First-principles data

the gas-phase ligand exchange WCl6 + SiH2I2 → WCl5I + SiH2ClI by ωB97X-D3(BJ) => activation entropy at 298 K and 1 bar (from separated reactants, singlet path) -177.8 J/(mol K), zero-point contribution to the activation enthalpy (from separated reactants, singlet path) 4.3 kJ/mol
interstitial H near the Si4O5N2/Si(001) interface, 0.5 Å into the Si from interface 2, bonded to 1 N at charge +1, bonded to 1 Si at charge -1, Fermi level at the VBM of Si, against H2 molecules by HSE06 hybrid DFT (remark: one site in one model; not checked against measurements) => formation energy (charge 0) 1.25 eV, formation energy (charge -1) 1.95 eV
HF on p(2×1)-O/Mo(110), 0.5 ML O in threefold hollows, coverage 0.89 per nm², reacted: split into F (on Mo) and H (on Mo), 1 F-H bond opened by r2SCAN+rVV10 (remark: not checked against measurements; other products may be lower) => reactive adsorption energy from the gas (negative if exothermic) -1.61 eV
non-crystalline Al2O3 with 7.2 surface OH groups per square nanometer, reaction O-H* + Ru(EtCp)2 → O-Ru(EtCp)* + EtCpH (Ru(EtCp)2 = bis(ethylcyclopentadienyl)ruthenium) at a full inhibitor layer of acetylacetone (enol) (bound by Hacac + OH* → C5H7O2* + H2O; 3.6 per nm²), less one molecule per cell,, cell footprint 1.11 nm², gas pressure set to 10 Pa by transition-state theory on r2SCAN+rVV10 (remark: not checked against measurements; an unconfirmed saddle; one patch of a glass that a learned potential made; the slab has a lower form; with estimated vibrations) => Arrhenius activation energy of the reaction from the adsorbed state (250 °C) 2.83 eV, log10 of the prefactor of the reaction from the adsorbed state in s⁻¹ (250 °C) 11.9, log10 of the rate constant of the reaction from the adsorbed state in s⁻¹ (250 °C) -15.4, log10 of the reverse rate constant in s⁻¹ (250 °C) 10.6, log10 of the reaction probability per collision (250 °C) -27.5
reaction Ru(PhEt)(chd)* → Ru(cyclo[C(CHCH3)CHCHCHCHCH])(chd)* + H* on Ru(0001) precovered with 5.0 H per nm², 1.59 nm² cell, PhEt: ethylbenzene, chd: 1,3-cyclohexadiene by optB88-vdW//rev-vdW-DF2 (remark: the same calculation in rev-vdW-DF2 missed its lab check on clean surfaces' barriers; the search may have missed a lower arrangement of the layer) => activation barrier from the adsorbed reactant 0.41 eV, energy of the transition state less that on the clean surface, both relative to the gas 0.09 eV
clean NiSi(010) (Pnma setting, b the shortest axis), surface Si atom (bonded to 4 Ni and Si, and to O of the adsorbate; 0.1 Å above the adsorbate-free surface's top heavy atom) beside intact adsorbed COS, at a coverage of 0.89/nm² by r2SCAN on r2SCAN+rVV10 geometries (remark: the thin slab distorts; the surface is metastable, as it has a lower form) => Bader charge of Si (ground state) 0.93 e, Bader charge of Si (with the core hole, counting its charge) 0.23 e
SiH2N(CH3)2* → SiHN(CH3)2* + H* on the Sc/Si-terminated ScSi(010) surface (lattice constants c < a < b) by r2SCAN+rVV10//rev-vdW-DF2 (remark: the same calculation in rev-vdW-DF2 missed its lab check; the program warned about an electronic state) => activation barrier from the adsorbed reactant 0.28 eV
amorphous phase of In-Ga-Zn-O with 1:1:2 cation stoichiometry, O atom (bonded to 1 Ga and 2 Zn at 1.80 to 1.93 Å), quenched, defect-free, sample ID 4 by r2SCAN with semicore states (remark: such values missed their lab check; a learned potential made the glass) => quadrupole coupling C_Q of ¹⁷O 4.60 MHz
RuAl in #221, under uniaxial tension along [100], all other stress components relaxed by r2SCAN meta-GGA => stiffness of the softest long-wavelength acoustic wave (at 15% tensile strain) 54.2 GPa
clean tungsten (110) surface, reaction Hf(NMe2)4 → C8H23HfN4* + H* (by C-H scission; Hf(NMe2)4 = tetrakis(dimethylamido)hafnium) at a full inhibitor layer of trimethylamine (bound by NMe3 → C3H8N* + ½ H2; 3.4 per nm²), cell footprint 1.48 nm², gas pressure set to 10 Pa by transition-state theory on r2SCAN+rVV10 (remark: not checked against measurements; an unconfirmed saddle; the inhibitors move aside, over an unknown barrier; with estimated vibrations) => Arrhenius activation energy of the reaction from the adsorbed state (250 °C) 0.79 eV, log10 of the prefactor of the reaction from the adsorbed state in s⁻¹ (250 °C) 8.5, log10 of the rate constant of the reaction from the adsorbed state in s⁻¹ (250 °C) 0.9, log10 of the reverse rate constant in s⁻¹ (250 °C) 12.1, log10 of the reaction probability per collision (250 °C) -12.0
amorphous HfO2 with 6.7 OH per nm², reaction O-H* + HfCl4 → O-HfCl3* + HCl at a full inhibitor layer of trimethoxy(propyl)silane (bound by Si(nPr)(OMe)3 + H* → SiC5H13O2* + CH4O; 2.5 per nm²), less one molecule per cell,, 1.19 nm² cell, gas at 10 Pa by transition-state theory on HSE06-D3(BJ)//r2SCAN+rVV10 (remark: not checked against measurements; one patch of a glass that a learned potential made; with estimated vibrations) => log10 of the net rate per site in s⁻¹, ignoring competing reactions (150 °C) 4.0, log10 of the net rate per site in s⁻¹, ignoring competing reactions (250 °C) 4.1, log10 of the net rate per site in s⁻¹, ignoring competing reactions (350 °C) 4.1
gas-phase dissociation Ta(vinyl)F4 → Ta(vinyl)F3 + F by B2GP-PLYP-D3(BJ)//ωB97X-D3(BJ) (remark: not checked against measurements) => bond dissociation energy at 0 K 6.14 eV
alpha-quartz SiO2 in #154, Pb_Si defect, energetically preferred configuration in each charge state by DD-r2SCAN (remark: a doubtful state; not checked against measurements) => relaxation volume (charge -2, Fermi level at the valence band top) 30.8 Å³, relaxation volume (charge -2, Fermi level at the conduction band bottom) -10.5 Å³, slope of the formation energy with tensile biaxial strain in the (001) plane (charge -2, Fermi level at the valence band top) -179 meV/%, slope of the formation energy with tensile strain under uniaxial stress along [100] (charge -2, Fermi level at the valence band top, minimum over orientations) -122 meV/%, slope of the formation energy with tensile strain under uniaxial stress along [100] (charge -2, Fermi level at the valence band top, maximum over orientations) -18 meV/%
reaction 2 AlH3(N(CH3)3)(g) + Rh(CH2CHCH2)(CO)2(g) → RhAl(s) + AlH2(CH2CHCH2)(g) + 2 N(CH3)3(g) + 2 CO(g) + 2 H2(g) by ωB97M-V with measured sublimation enthalpies and rev-vdW-DF2's formation energy of the solid (remark: this method missed its lab check) => reaction enthalpy at 298 K -1.10 eV
gaseous Te(SiMe3)Cl, name: chloro(trimethylsilyl)tellurium by r2SCAN-D4//ωB97X-D3(BJ) (remark: not checked against measurements) => vertical ionization energy 7.97 eV, adiabatic ionization energy 7.78 eV, vertical electron affinity 0.73 eV, adiabatic electron affinity 1.86 eV, anion vertical detachment energy 2.83 eV
Ir in #225, twinned slab bounded by two (111) twin boundaries three interplanar spacings apart, both interfaces combined by PBEsol on r2SCAN geometries (remark: not checked against measurements) => fault energy 350 mJ/m²
N out-diffusion at the Al-terminated θ-CuAl2(001) surface, initial state: most stable site 2.15–4.3 Å deep, final state: most stable subsurface site down to 2.15 Å, moving atom: the most weakly adsorbed of 7 N per cell (9.6 nm⁻²), others remain adsorbed by BEEF-vdW + harmonic transition-state theory on rescaled rev-vdW-DF2 geometries and vibrations (remark: not checked against measurements; the layer reconstructs the surface, and other reconstructions may be lower; a whole plane shifted sideways, so it may depend on the slab's size; metastable, as a structure with another adatom moved lies lower; a lower minimum on the inner side makes the barrier from there higher; the saddle leads to a state with another adatom moved) => log10 of the rate constant in s⁻¹ (200 °C) 2.0, log10 of the rate constant in s⁻¹ (300 °C) 4.0, log10 of the rate constant in s⁻¹ (400 °C) 5.3
solid Ga2(tBu)4(C2H6NO)2 (C2H6NO has SMILES CN(C)[O-]), molecular crystal, space group P-1, 2 formula units per primitive cell by rev-vdW-DF2 => density 1.327 g/cm³
titanium-doped Hf0.5Zr0.5O2 in the polar Pca2_1 phase, Ti on 6.25% of cation sites, (111) film, εxx = εyy = +1%, single SQS cell (Hf15Zr15Ti2O64), lowest unconstrained switching pathway found, 32 f.u. switched by r2SCAN meta-GGA (remark: not checked against measurements) => switching barrier 44.4 meV per formula unit
clean platinum (111) surface, (benzene)(1,3-cyclohexadiene)ruthenium adsorbed, cell footprint 1.07 nm², gas pressure set to 10 Pa by transition-state theory on optB88-vdW//r2SCAN+rVV10 (remark: not checked against measurements; a lower, reacted state exists; its electronic state is in doubt) => log10 of the equilibrium fractional coverage by the intact molecule, ignoring reactions (250 °C) -0.6
Si-Si scission by HF2⁻(aq) (Si model cluster: SiHF2-SiH3), 3 extra explicit H2O, [etchant] = 1 M, associative pathway by ωB97M-V/SMD//B3LYP-D4 (remark: this method missed its lab check) => Gibbs energy of the third intermediate relative to the separated reactants (with the bond broken and a new group on the center, 25 °C) 21.1 kJ/mol, Gibbs energy of the product complex relative to the separated reactants (25 °C) -149.9 kJ/mol
gaseous MoO2S⁻, doublet, anion of: dioxosulfidomolybdenum by ωB97X-D3(BJ) => harmonic wavenumber (mode 2 of 6 in ascending order) 211 cm-1, harmonic wavenumber (mode 3 of 6 in ascending order) 310 cm-1, harmonic wavenumber (mode 4 of 6 in ascending order) 538 cm-1, harmonic wavenumber (mode 5 of 6 in ascending order) 956 cm-1, harmonic wavenumber (mode 6 of 6 in ascending order) 986 cm-1
SiO2 on diamond(111), O atom (bonded to 2 Si at 1.62 Å with an angle of 169°; 5.1 Å into the amorphous SiO2 from the interface) in a stack by r2SCAN ΔSCF on HSE06 geometries (remark: atoms' shifts narrowly missed their lab check; one small model of the interface) => core-level O 1s binding-energy shift (relative to the mean line inside the amorphous SiO2) 0.14 eV
gas-phase ion-pair formation e⁻ + i-C3F7 → C3F6⁺ + F⁻ + e⁻, parent molecule: heptafluoroisopropyl radical by r2SCAN-D4//ωB97X-D3(BJ) (remark: not checked against measurements) => thermochemical threshold energy at 0 K 9.83 eV
hydrogen-terminated silicon (100)-(2×1) with one hydrogen atom at each end of every dimer, band of the skeletal bend at N bonded to two C and Hf (mixed with the skeletal bend at Hf bonded to three N and Si; the higher in wavenumber of 2 such; 2 modes per cell) at the reacting site after the step Si-H* + Hf(NEtMe)4 → Si-Hf(NEtMe)3* + HNEtMe, 1.2 nm² per periodic cell by GGA-PBEsol (remark: not checked against measurements; the product may have lower forms; rough, from few k-points) => infrared intensity (per cell, summed over both in-plane directions) 20 km/mol
HF + Si(OH)3(CH2SiH3) → SiH3(CH3) + SiF(OH)3 (in water), 1 M undissociated species in pure water, implicit solvent only by ωB97M-V/C-PCM//B3LYP-D4 (remark: checked against only a few measurements) => Gibbs energy of reaction at 25 °C -133.5 kJ/mol
gaseous Si(NMe2)(OMe)3, name: (dimethylamino)trimethoxysilane by ωB97X-D3(BJ) => largest O-Si-O angle 113 degrees
the reaction HCO* → CH* + O* on Si-terminated NiSi2(111) by rev-vdW-DF2 (remark: this method missed its lab check) => activation barrier from the adsorbed reactant 1.29 eV
amorphous oxide of In and Ga in the atomic ratio 1:1, O atom (bonded to 3 In and 1 Ga; 3.01 Å from the defect) at interstitial H (charge +1; as a hydroxyl; nearest metals Ga at 2.4 Å, In at 2.6 Å, In at 2.6 Å, In at 2.9 Å and In at 3.2 Å) by r2SCAN meta-GGA (remark: such values missed their lab check; a learned potential made the glass) => quadrupole coupling C_Q of ¹⁷O -2.70 MHz, field-gradient asymmetry η 0.67
SiClI3(ads) → SiI3(ads) + Cl(ads) on TiSi(210) (Si termination, b < c < a setting) by harmonic transition-state theory on RPBE//rev-vdW-DF2 (remark: an earlier saddle may be higher; it probably has a faster way to split; no saddle was found on the path) => log10 of the reaction probability per collision from the gas (300 °C) -2.0
amorphous In-Ga-Zn oxide (In:Ga:Zn = 5:1:3), O atom (neighbours Zn at 1.88 Å (which has 4 O), Ga at 1.90 Å (4 O), Zn at 1.96 Å (4 O), Zn at 2.04 Å (4 O)), defect-free, quenched sample 2, 1 eV broadening, energy scale calibrated to ZnO's measured peak by r2SCAN with a full core hole (remark: such values missed their lab check; a learned potential made the glass) => onset of the O K-edge absorption (where the cross-section reaches 0.25 Mb) 533.12 eV, centroid of the O K-edge absorption (over 528 to 548 eV) 538.90 eV, peak energy of the O K-edge absorption (1st of 3 peaks) 535.7 eV, peak energy of the O K-edge absorption (2nd of 3 peaks) 541.4 eV, peak energy of the O K-edge absorption (3rd of 3 peaks) 545.2 eV
H2O2 adsorbed on bare amorphous InGaZnO4, coverage 0.86 per nm², intact by HSE06-D3//r2SCAN+rVV10 (remark: not checked against measurements; one small patch, and a learned potential made the glass; at best metastable, as a reacted form is lower in r2SCAN+rVV10) => adsorption energy (negative if bound) -1.32 eV